First-principles data

Q: What does DD-r2SCAN give for carbon substituting for oxygen next to interstitial lithium in quartz (SiO₂) (P3₂21, no. 154) (net spin 1 μB at charge +2 and 2 μB at charge +1, in a metastable form at charge +1) (remark: one charge is never the lowest (negative U); the pair isn't bound at some charges)?
A: The total mass-weighted distortion ΔQ (+2/+1) is 9.53 amu^½ Å and the largest atomic displacement between the +2 and +1 charge states is 1.07 Å.

Task: estimate the HISS result for a gallium dangling bond back-bonded to three N atoms with an Br atom added, near the interface of Si₃N₄ on the polar faces of GaN (0.6 Å into the GaN from interface 1, the Ga face, (0001), of GaN against Si3N4) (remark: one site in one model; a metastable level in HSE06; the glass itself may hold the carrier; a lower structure may be missing; the passivant also bonds to other atoms; the carrier is trapped on other atoms nearby; the same calculation in HSE06 missed its lab check).
Answer: energy of the +1/0 transition level relative to the valence-band edge of GaN 0.98 eV

Task: estimate the PBEsol (partly with r2SCAN force constants) + T-matrix and Boltzmann transport result for chromium substituting for zinc in rhombohedral GaInZnO₄ (R3m, no. 160) (ordered model, charge +2, 2 unpaired electrons, no free-carrier scattering, 1e20 defects/cm³) (remark: the same calculation in r2SCAN missed its lab check on dopants that give free carriers; the defect's scattering is probably a little low; leaves out scattering by the defect's spin or reorientation; the real, disordered material conducts heat much less well).
Answer: average rate of phonon scattering by defects at 0.5 THz 0.018 ns⁻¹, average rate of phonon scattering by defects at 1.5 THz 3.7 ns⁻¹ and average rate of phonon scattering by defects at 3 THz 41 ns⁻¹

Q: What does binary-encounter-Bethe (BEB) theory on G0W0 levels//ωB97X-D3(BJ) give for gaseous BEt3 (name: triethylborane) (remark: not checked against measurements)?
A: The total ionization cross section at an incident electron energy of 12 eV is 0.364 Å², the total ionization cross section at an incident electron energy of 15 eV is 2.35 Å², the total ionization cross section at an incident electron energy of 20 eV is 7.23 Å², the total ionization cross section at an incident electron energy of 30 eV is 14.2 Å², the total ionization cross section at an incident electron energy of 50 eV is 19.6 Å² and the total ionization cross section at an incident electron energy of 70 eV is 20.6 Å².

Q: What does harmonic transition-state theory on rev-vdW-DF2 give for the reaction CH2CCHC(CH2)O* → CH2C(O)CHCCH* + H* on Al/Ru-terminated RuAl(110) (remark: this method missed its lab check on barriers)?
A: The decadic logarithm of the forward rate coefficient in s⁻¹ at 200 °C is 12.3, the decadic logarithm of the forward rate coefficient in s⁻¹ at 300 °C is 12.5, the decadic logarithm of the forward rate coefficient in s⁻¹ at 400 °C is 12.6 and the log10 of the reverse rate constant in s⁻¹ at 300 °C, per site at unit coverages is 7.9.

Q: What does r2SCAN meta-GGA give for a Ga atom (bonded to 4 O; to 5 O without the defect; 2.06 Å from the defect) at an O vacancy (charge +2; the missing O was bonded to 2 In and 1 Ga; nearest metals In at 2.0 Å, Ga at 2.1 Å, In at 2.7 Å, Zn at 3.1 Å and Ga at 3.1 Å) in a-In–Ga–Zn–O with cation ratio In:Ga:Zn = 4:1:1 (remark: not checked against measurements; a learned potential made the glass; without the cell's charged background, about 0.2 eV higher per unit of positive charge; with the core hole its sign may differ)?
A: The ΔEB(Ga 1s, initial state) with respect to the pristine-film Ga average is 0.06 eV and the ΔEB(Ga 1s, initial state) with respect to the same site in the defect-free cell is 0.31 eV.

Q: What does r2SCAN meta-GGA give for a Ga atom (bonded to 4 O; 2.75 Å from the defect) at an O vacancy holding two H (charge 0; as two H on metals; the missing O was bonded to 3 In and 1 Zn; nearest metals In at 2.0 Å, In at 2.1 Å, Zn at 2.5 Å, In at 2.6 Å and Zn at 3.2 Å) in a-In–Ga–Zn–O with cation ratio In:Ga:Zn = 2:1:3 (remark: not checked against measurements; a learned potential made the glass; with the core hole its sign may differ)?
A: The ΔEB(Ga 1s, initial state) with respect to the pristine-film Ga average is -0.06 eV and the ΔEB(Ga 1s, initial state) with respect to the same site in the defect-free cell is 0.05 eV.

Q: What does r2SCAN+rVV10 give for the etch step (*N)2SiF2 + HF(g) + NH3(g) → (*N)SiF3 + *NH + NH3(g) (HF breaking the Si-N back bond, with NH3 as the proton's relay; once the site has reacted with 1 HF) on amorphous Si3N4 with 4.3 NH2 and 4.3 NH per nm² (at the Si that starts bonded to F at 1.59, F at 1.60, N at 1.71 and N at 1.73 Å, whose 1.71 Å bond breaks, 1.16 nm² cell) (remark: its edge-sharing tetrahedra may be unusually reactive; one patch of a glass that a learned potential made; one site of one small amorphous model; the surface is metastable, as it has a lower form)?
A: The equilibrium length of the product's new Si-F bond is 1.60 Å and the equilibrium length of the product's new N-H bond is 1.01 Å.

Q: What does r2SCAN meta-GGA give for a Zn atom (neighbours O at 1.93, 1.94, 2.00 and 2.00 Å; nearest metal Ga at 3.00 Å) in a-In–Ga–Zn–O with cation ratio In:Ga:Zn = 1:4:1 (defect-free, quenched sample 4) (remark: not checked against measurements; a learned potential made the glass)?
A: The ΔEB(Zn 1s, initial state) with respect to the pristine-film Zn average is -0.32 eV.

Task: estimate the r2SCAN meta-GGA result for an O atom (bonded to 3 In and 1 Zn; 3.17 Å from the defect) at interstitial H (charge +1; as a hydroxyl; nearest metals Ga at 2.4 Å, Zn at 2.4 Å, Zn at 2.6 Å, In at 2.6 Å and In at 2.7 Å) in amorphous In-Ga-Zn oxide (In:Ga:Zn = 3:2:1) (remark: such values missed their lab check; a learned potential made the glass).
Answer: ¹⁷O NMR quadrupolar coupling parameter C_Q -3.26 MHz and quadrupole asymmetry parameter η 0.20

Q: What does PBEsol + non-self-consistent spin-orbit coupling on rescaled r2SCAN geometries give for a self-supporting film (orientation (100), thickness 3.06 nm) of cubic RuSi (Pm3̄m, no. 221) (21 atomic layers, both faces Si-terminated)?
A: The electronic density of states at the Fermi energy, N(EF) is 0.265 states/(eV atom).

Task: estimate the r2SCAN+rVV10 result for a shorted capacitor of polar (Pca21) ZrO2 (001) between Ti-ended TiC(111) electrodes (8 cation planes thick, rock-salt TiC strained to fit the film, abrupt single-domain model, polarization counted from cubic fluorite) (remark: not checked against measurements; the film became distorted at an interface).
Answer: zero-field out-of-plane polarisation of the structure at the film centre, referenced to the cubic fluorite phase 53.1 μC cm⁻², D at the film center 52.7 μC cm⁻², out-of-plane lattice strain in the center of the film relative to bulk under the same in-plane strain 0.1 % and mean out-of-plane polar cation–anion displacement δz in the bulk crystal 0.29 Å

Q: What does r2SCAN+rVV10 give for the reaction MoO2Cl* → MoO2* + Cl* (further dissociation; following MoO2Cl2 → MoO2Cl* + Cl*; the grafted Mo is bonded to one Si of the surface) on bare Si(100), with buckled dimers (p(2×2)) (1.18 nm² cell) (remark: its electronic state is in doubt; other bonds change too; the saddle covers only part of the step)?
A: The ΔZPE of the activation barrier, relative to the path's initial state is -0.02 eV.

Task: estimate the PBEsol on r2SCAN geometries result for Ag impurity in orthorhombic Mo₂C (Pbcn, no. 60) (rich limits set by the pure elements or spontaneous vacancies, ignoring other compounds) (remark: the same calculation in r2SCAN missed its lab check).
Answer: activation energy for Mo-vacancy-mediated diffusion at equilibrium under Mo-rich conditions, referenced to the most stable site 5.52 eV and equilibrium activation energy for diffusion by the Mo vacancy mechanism, relative to its most stable site (C-rich limit) 5.22 eV

Task: estimate the G0W0@ωB97X-D3(BJ)//ωB97X-D3(BJ) result for gaseous TiCpBr3 (name: tribromo(cyclopentadienyl)titanium) (remark: not checked against measurements).
Answer: BE of occupied level 7 (levels counted from the highest, degeneracies grouped) 14.2 eV, BE of occupied level 8 (levels counted from the highest, degeneracies grouped) 14.6 eV, BE of occupied level 9 (levels counted from the highest, degeneracies grouped) 14.9 eV, BE of occupied level 10 (levels counted from the highest, degeneracies grouped) 18.6 eV, BE of occupied level 11 (levels counted from the highest, degeneracies grouped) 19.1 eV and BE of occupied level 12 (levels counted from the highest, degeneracies grouped) 23.4 eV

Task: estimate the r2SCAN-D4//ωB97X-D3(BJ) result for the metathesis reaction SnH(CH₃)₃ + AlH₃ → SnH₂(CH₃)₂ + AlH₂(CH₃) in the gas phase (remark: not checked against measurements).
Answer: Δ‡H at 298 K (singlet PES, referenced to separated reactants) 6.6 kJ mol⁻¹